compound, system, method, remark, result
AlP (F-43m) with Si on 1.56% of the Al sites (3.8×10²⁰ cm⁻³), "periodic array of neutral dopants, at the undoped r2SCAN lattice, no spin-orbit coupling", r2SCAN, not checked against measurements, εF − εc for rigid undoped-host bands at matched electron concentration 0.234 eV; density of states at the Fermi energy for a rigid-band model of the pristine host with equal electron density 2.7e+21 per eV per cm³
anatase TiO2 (I41/amd) doped with H on 0.781% of the O sites (4.6×10²⁰ cm⁻³), "periodically doped with neutral impurities, r2SCAN cell parameters from before doping, excluding SOC", r2SCAN, not checked against measurements, Fermi level position above the CBM 0.203 eV
cubic ZnS (F-43m) with I on 1.56% of the S sites (4.0×10²⁰ cm⁻³), "periodic array of neutral dopants, at the undoped r2SCAN lattice, no spin-orbit coupling", r2SCAN, not checked against measurements, EF − EC (undoped host with the same number of electrons in jellium) 0.733 eV
heavily doped InGaZnO4 (R3m) in which 1.4×10²¹ phosphorus atoms per cm³ replace 11.1% of the gallium atoms, "host crystal with unmixed Ga and Zn layers at its undoped r2SCAN lattice constants, regularly spaced neutral dopants on sites with mirror symmetry only, without spin-orbit effects", LAK on r²SCAN geometries, "not checked against measurements; another form is close in energy, and other methods may prefer it", Fermi level position above the CBM 1.838 eV
P63mc phase of ZnO incorporating 2.6×10²¹ P atoms per cm³ in place of 6.25% of its Zn atoms, "periodic charge-neutral dopants, lattice of the undoped crystal from r2SCAN, site point group m, no spin-orbit coupling", LAK on r²SCAN geometries, not checked against measurements, εF − εc for rigid undoped-host bands at matched electron concentration 1.737 eV; density of states at the Fermi energy for a rigid-band model of the pristine host with equal electron density 3.3e+21 per eV per cm³
ZnSe (F-43m) at a substitutional I doping level of 3.4×10²⁰ cm⁻³ (Se-site dopant fraction x = 1.56%), "periodically doped with neutral impurities, r2SCAN cell parameters from before doping, excluding SOC", TASK on r²SCAN geometries, not checked against measurements, Fermi level position above the CBM 0.763 eV
CdTe (F-43m) with I on 6.25% of the Te sites (9.0×10²⁰ cm⁻³), "periodic array of neutral dopants, at the undoped r2SCAN+rVV10 lattice, no spin-orbit coupling", HSE06 on r²SCAN geometries, not checked against measurements; the sampled k-points may miss some valleys, Fermi level position above the CBM 1.216 eV
Ia-3 phase of In2O3 with bromine incorporated at 2.08% of its oxygen sites (9.5×10²⁰ dopants per cm³), "periodically doped with neutral impurities, r2SCAN cell parameters from before doping, excluding SOC", TASK on r²SCAN geometries, not checked against measurements, Fermi level position above the CBM 1.109 eV